Crystal & Theory & Remark & Activation barrier from the separately adsorbed reactants [eV] \\
\hline
reaction CH3C(CH2)(O)C(CH2)CH2* + O* → CH3C(CH2)(O)C(CH)CH2* + OH* on the Ru(10-11) surface & optB88-vdW//rev-vdW-DF2 & the same calculation in rev-vdW-DF2 missed its lab check & 1.66 \\